Formula; System; Functional; Remark; Result
one absorbed water molecule (undissociated or split into a hydroxyl pair) in amorphous InGaZnO₄ at a reduced mass density of 5.24 g/cm³; at a site beside a void where it rests at charge 0 as two hydroxyls, with O bonded to Zn at 1.99 Å, Zn at 2.04 Å, In at 2.25 Å, and O bonded to Zn at 2.02 Å, In at 2.18 Å, Fermi level at the conduction band minimum, against water vapour; HSE06 (relaxed in HSE06); "a learned potential made the glass; not checked against measurements, and a related check on crystals missed; without dispersion; one site in one model"; E_f (q = 0) -0.90 eV
vacancy on the hcp Ru(101̄2) surface; non-reconstructed surface, lowest-γ termination; r²SCAN; "not checked against measurements; uses lower magnetic states in which it wasn't relaxed"; energy of formation relative to the bulk 0.84 eV
O-site N dopant in a-Ga₂O₃; O site with O–Ga bonds of 1.81, 1.87 and 1.92 Å before defect formation, εF at the CBM, μ = ½E(N₂) and ½E(O₂); DD-PBE0; "a learned potential made the glass; not checked against measurements, and a related check on crystals missed; one site in one model"; "E_f (q = +1) 7.18 eV; E_f (q = -1) 2.65 eV"
adsorbed CH₂C(O)CO on Cu(111); -; optB88-vdW//rev-vdW-DF2; the same calculation in rev-vdW-DF2 missed its lab check; formation energy w.r.t. CH₄(g) + H₂O(g) + H₂(g) 5.18 eV
atomic Ru adsorbed on Al-terminated RuAl(100) precovered with 7.4 Al per nm²; 1.07 nm² of surface per periodic cell; optB88-vdW//rev-vdW-DF2; the same calculation in rev-vdW-DF2 missed its lab check on clean surfaces; "formation energy with respect to Ru(s) 0.08 eV; coverage-induced change in adsorption energy from the clean surface (positive if weaker) -1.29 eV"
CH3C(C)CH adsorbed on Al/Ni-terminated NiAl(110); -; rev-vdW-DF2; this method missed its lab check; formation energy with CH₄(g) and H₂(g) as reference states 4.81 eV
O interstitial in amorphous In-Zn-O (In:Zn = 5:1); site geometry at q = 0: peroxide, O(1)–In 2.11, 2.17 Å, O(2)–In 2.12, 2.16 Å, EF = EC, ½O₂ reference; r²SCAN; "a learned potential made the glass; not checked against measurements, and a related check on crystals missed; one site in one model"; E_f (q = 0) 0.72 eV
SiI₂N(C(CH₃)(NCH₃))(CH₃)* on NiSi₂(111) (Si-terminated); -; r2SCAN+rVV10//rev-vdW-DF2; the same calculation in rev-vdW-DF2 missed its lab check; formation energy against CH₄(g), NH₃(g), SiH₄(g), HI(g) and H₂(g) 1.40 eV